DFT results

At the r2SCAN level, Ag2HgSnS3Se (Cm, No. 8) (-2% uniaxial strain along [010]) shows a lattice parameter a of 8.288 Å, a b-axis length of 8.002 Å, a c-axis lattice parameter of 7.363 Å, a theoretical density of 5.821 g cm⁻³, a mean nearest-neighbour distance of 2.486 Å and a smallest first-neighbour distance of tin of 2.421 Å.

According to r2SCAN, CrAu4 (I4/m, No. 87) (remark: not the ground state) has a min. optical phonon freq. at Γ (imag. as negative) of 65.76 cm^-1.

According to LDA (VWN), Ba6ZrSe5S3 (Fmm2) has a calculated electronic band gap of 1.86 eV.

At the PBEsol level, RbAuO2 (C2/m, No. 12) shows a n(193 nm) of 1.725, an absorption index k at 193 nm of 0.955 and a n∞ (orientational average) of 2.055.

At the DD-RSH-CAM level, Sb4Se3 (Pnma, No. 62) shows a calculated smallest direct gap of 1.870 eV.

At the r2SCAN level, NaAg3ZrSe4 (P-43m, No. 215) (+2% biaxial strain in the (111) plane) shows a lattice parameter a of 6.344 Å, a theoretical density of 4.909 g cm⁻³, a mean nearest-neighbour distance of 2.644 Å, a smallest first-neighbour distance of selenium of 2.561 Å, a largest Se–ligand distance in the first coordination shell of 2.943 Å and a lattice strain perpendicular to the (111) planes of -2.670 %.

According to HSE12s, Ti3Pd5 (P4/mmm) (-0.8% biaxial strain in the (110) plane) has a mean atomic volume of 15.1 Å³ per atom.

According to SevenNet-l3i5 (machine-learned potential), RuPt (R-3m, No. 166) has a mean atomic volume of 14.8 Å³ per atom.

According to MACE-MPA-0 (machine-learned potential), Li3InAl2Se6 (I-4, No. 82) has an elastic modulus C44 of 26.83 GPa, a highest zone-center phonon frequency of the computed cell of 370.0 cm^-1, a polycrystalline Poisson's ratio ν (Hill average) of 0.275, a vL (polycrystal) of 3.895 km s⁻¹, a S-wave velocity of the polycrystalline material of 2.170 km s⁻¹ and a ΘD (elastic) of 246.6 K.

According to TM, ScPt2In (Fm-3m) has a mean atomic volume of 17.4 Å³ per atom.

According to PET-MAD-S 1.6 (machine-learned potential), CaLa2SnN (P4/mmm, No. 123) has a min. optical phonon freq. at Γ (imag. as negative) of 77.50 cm^-1.

At the PBEsol level, Sn2CN4 (Aea2) (+2.4% uniaxial strain along [001], other dimensions held) shows a min. optical phonon freq. at Γ (imag. as negative) of 34.03 cm^-1, a mean high-frequency relative permittivity of 4.495 and a n∞ (orientational average) of 2.120.

According to evGW0@r²SCAN, Sc2Si4O11 (P-1, No. 2) has a calculated electronic band gap of 7.76 eV.

At the r2SCAN level, CuHg2GaTe3S (P1, No. 1) shows an avg. distance from S to its 4 NNs of 2.474 Å.

At the GLLB-SC level, ZnCd3SSe2Te (Cm) shows a calculated smallest direct gap of 1.131 eV.

According to HSE06, Ti4IrZn (P4/mmm) has a bulk modulus B of 155 GPa.

According to MACE-MPA-0 (machine-learned potential), Mg3CdO4 (Pmm2) (remark: without LO-TO splitting) has a highest phonon wavenumber at q = 0 (without LO–TO splitting) of 562 cm^-1.

At the SCAN+rVV10 level, ZrNbAl3Ga (R3m) shows a formation enthalpy of -0.49 eV/atom.

According to PBEsol, CdGeBr6 (R-3) (remark: doubtful) has a mean high-frequency relative permittivity of 6.891 and a n∞ (orientational average) of 2.625.

According to MS-B86bl, BiSbNb2O8 (I-4) has a mean atomic volume of 13.3 Å³ per atom.

According to r2SCAN, TlMgScCl6 (P312, No. 149) (remark: doubtful) has a CBM effective mass of 2.54 mₑ.

At the PBEsol level, Ti2HfGa5 (I4mm) shows a formation enthalpy of -0.40 eV/atom.

At the MGGAC level, Ga2AlPSb2 (Imm2) (remark: doubtful) shows a CBM effective mass of 0.21 mₑ.

According to HSE06, MnIrTe (F-43m, No. 216) has a calculated electronic band gap of 0.00 eV.